First-principles data

According to HSE06 on r²SCAN geometries, an O atom (bonded to 3 In and 1 Zn at 2.01 to 2.22 Å) in a-InZnO (In:Zn = 2:1) (pristine structure from quench run 5) (remark: such values missed their lab check; a learned potential made the glass; the sign means little, as η is near 1) has a quadrupole coupling C_Q of ¹⁷O of -1.93 MHz.
At the LAK on r²SCAN geometries level, an O atom (neighbours In at 2.02 Å (which has 4 O), In at 2.07 Å (5 O), In at 2.19 Å (5 O); 2.58 Å from the defect) at an O vacancy (charge +2; the missing O was bonded to 4 In; nearest metals In at 2.3 Å, In at 2.5 Å, In at 2.6 Å, In at 2.9 Å and In at 3.2 Å) in amorphous In-Ga-Zn oxide (In:Ga:Zn = 3:2:1) (remark: such values missed their lab check; a learned potential made the glass) shows a quadrupole coupling C_Q of ¹⁷O of 5.70 MHz and a field-gradient asymmetry η of 0.34.
At the LAK on r²SCAN geometries level, an O atom (bonded to 3 Ga; 3.66 Å from the defect) at an O vacancy holding one H (charge +1; as H on metal; the missing O was bonded to 3 Ga; nearest metals Ga at 1.9 Å, Ga at 2.2 Å, Ga at 2.2 Å, Ga at 3.2 Å and Ga at 3.4 Å) in Ga$_{2}$O$_{3}$ in the amorphous phase (remark: such values missed their lab check; a learned potential made the glass) shows a quadrupole coupling C_Q of ¹⁷O of 5.61 MHz.
At the LAK on r²SCAN geometries level, an O atom (bonded to 1 In and 3 Zn; to 1 In and 4 Zn without the defect; 2.95 Å from the defect) at interstitial H (charge -1; as a hydroxyl; nearest metals Zn at 2.7 Å, In at 2.7 Å, Zn at 2.8 Å, Zn at 3.1 Å and Zn at 3.1 Å) in a-InZnO (In:Zn = 1:2) (remark: such values missed their lab check; a learned potential made the glass; it may ionize in a larger cell; metals trap two of the electrons, and in HSE06 such forms are almost never as stable as charge +1; includes a lasting rearrangement of the glass) shows a quadrupole coupling C_Q of ¹⁷O of 3.33 MHz.
At the LAK on r²SCAN geometries level, an O atom (bonded to 3 In and 1 Zn; 3.49 Å from the defect) at interstitial H (charge -1; as H on metal; nearest metals In at 1.8 Å, In at 1.9 Å, In at 3.0 Å, In at 3.5 Å and Zn at 3.6 Å) in a-InZnO (In:Zn = 5:1) (remark: such values missed their lab check; a learned potential made the glass; usually not the lowest form at this charge) shows a quadrupole coupling C_Q of ¹⁷O of 2.32 MHz.
According to DFT-r2SCAN, an O atom (bonded to 3 Ga; 3.24 Å from the defect) at an O vacancy (charge 0; the missing O was bonded to 1 In and 2 Ga; nearest metals Ga at 1.5 Å, In at 1.8 Å, Ga at 2.3 Å, Ga at 3.2 Å and Ga at 3.4 Å) in a-InGaO (In:Ga = 1:5) (remark: such values missed their lab check; a learned potential made the glass) has a quadrupole coupling C_Q of ¹⁷O of 4.73 MHz and a field-gradient asymmetry η of 0.59.
According to DFT-r2SCAN, an O atom (bonded to 4 In; 3.84 Å from the defect) at an O vacancy holding one H (charge +1; as H on metal; the missing O was bonded to 2 In and 2 Zn; nearest metals Zn at 1.9 Å, In at 2.0 Å, Zn at 2.3 Å, In at 2.4 Å and Ga at 3.4 Å) in non-crystalline InGaZnO$_{4}$ formed by cooling at 3 kelvin per picosecond (remark: such values missed their lab check; a learned potential made the glass) has a quadrupole coupling C_Q of ¹⁷O of 1.24 MHz and a field-gradient asymmetry η of 0.49.
At the HSE06 on r²SCAN geometries level, an O atom (bonded to 3 Ga at 1.86 to 1.90 Å) (the 3rd highest in coupling of 3 such) in a-GaZnO (Ga:Zn = 5:1) (pristine structure from quench run 7) (remark: such values missed their lab check; a learned potential made the glass) shows a quadrupole coupling C_Q of ¹⁷O of 5.83 MHz.
At the LAK on r²SCAN geometries level, an O atom (neighbours Ga at 1.82 Å (which has 5 O), Ga at 1.82 Å (4 O), Zn at 1.98 Å (4 O); 2.67 Å from the defect) at interstitial H (charge -1; as H on metal; nearest metals Ga at 1.5 Å, Zn at 2.4 Å, Ga at 2.5 Å, Ga at 2.9 Å and Ga at 3.3 Å) in a-GaZnO (Ga:Zn = 2:1) (remark: such values missed their lab check; a learned potential made the glass; usually not the lowest form at this charge) shows a quadrupole coupling C_Q of ¹⁷O of 5.01 MHz and a field-gradient asymmetry η of 0.89.
At the DFT-r2SCAN level, an O atom (bonded to 2 In and 1 Ga; to 3 In and 1 Ga without the defect; 3.42 Å from the defect) at interstitial H (charge -1; as a hydroxyl; nearest metals Zn at 2.4 Å, Ga at 2.6 Å, In at 2.7 Å, In at 2.8 Å and Ga at 3.0 Å) in amorphous InGaZnO_x (In/Ga/Zn molar ratio 2/3/1) (remark: such values missed their lab check; a learned potential made the glass; it may ionize in a larger cell; metals trap two of the electrons, and in HSE06 such forms are almost never as stable as charge +1) shows a quadrupole coupling C_Q of ¹⁷O of 3.11 MHz and a field-gradient asymmetry η of 0.30.
At the DFT-r2SCAN level, an O atom (bonded to 2 In and 1 Ga; to 3 In and 1 Ga without the defect; 1.72 Å from the defect) at interstitial H (charge -1; as a hydroxyl; nearest metals Ga at 2.3 Å, In at 2.4 Å, In at 2.5 Å, In at 2.7 Å and In at 2.8 Å) in a-InGaO (In:Ga = 2:1) (remark: such values missed their lab check; a learned potential made the glass; it may ionize in a larger cell; metals trap two of the electrons, and in HSE06 such forms are almost never as stable as charge +1) shows a quadrupole coupling C_Q of ¹⁷O of 5.32 MHz and a field-gradient asymmetry η of 0.58.
According to HSE06 on r²SCAN geometries, an O atom (bonded to 1 In and 2 Ga; 3.20 Å from the defect) at an O vacancy holding two H (charge 0; as two H on metals; the missing O was bonded to 3 Ga; nearest metals Ga at 2.1 Å, Ga at 2.3 Å, Ga at 2.9 Å, Zn at 3.0 Å and Ga at 3.2 Å) in amorphous InGaZnO_x (In/Ga/Zn molar ratio 1/4/1) (remark: such values missed their lab check; a learned potential made the glass; includes a lasting rearrangement of the glass) has a quadrupole coupling C_Q of ¹⁷O of 6.13 MHz.
At the LAK on r²SCAN geometries level, an O atom (bonded to 2 Ga and 1 Zn; 2.56 Å from the defect) at interstitial H (charge -1; as H on metal; nearest metals Zn at 1.6 Å, Ga at 2.9 Å, Zn at 3.0 Å, Zn at 3.2 Å and Ga at 3.4 Å) in a-GaZnO (Ga:Zn = 1:2) (remark: such values missed their lab check; a learned potential made the glass; usually not the lowest form at this charge) shows a quadrupole coupling C_Q of ¹⁷O of 5.36 MHz.
At the DFT-r2SCAN level, an O atom (bonded to 2 In and 1 Zn; 3.68 Å from the defect) at an O vacancy (charge +2; the missing O was bonded to 2 In and 2 Zn; nearest metals Zn at 2.3 Å, In at 2.3 Å, In at 2.4 Å, Zn at 2.9 Å and Zn at 3.2 Å) in amorphous InGaZnO_x (In/Ga/Zn molar ratio 1/1/2) (remark: such values missed their lab check; a learned potential made the glass; includes a lasting rearrangement of the glass) shows a quadrupole coupling C_Q of ¹⁷O of 4.03 MHz and a field-gradient asymmetry η of 0.60.
At the DFT-r2SCAN level, an O atom (bonded to 2 In and 1 Ga; to 2 In and 2 Ga without the defect; 2.67 Å from the defect) at interstitial H (charge +1; as a hydroxyl; nearest metals Ga at 2.4 Å, In at 2.6 Å, In at 2.7 Å, In at 2.9 Å and Ga at 3.1 Å) in a-InGaO (In:Ga = 1:2) (remark: such values missed their lab check; a learned potential made the glass) shows a quadrupole coupling C_Q of ¹⁷O of 4.92 MHz and a field-gradient asymmetry η of 0.14.